According to rev-vdW-DF2, Pb6BeI14 in R3 (no spin) has a calculated VBM–CBM gap of 2.32 eV.
At the r²SCAN level, Al8 Cu4 H1 Sc1 in I4/mmm (spin polarisation off) shows a calculated VBM–CBM gap of 0.00 eV.
At the HSE06 level, Be9 Br2 Se2 Te6 in P$\bar{4}$m2 shows a calculated VBM–CBM gap of 2.71 eV.
According to r2SCAN+rVV10, C6 Hf9 Pb4 in R$\bar{3}$m has a calculated VBM–CBM gap of 0.00 eV.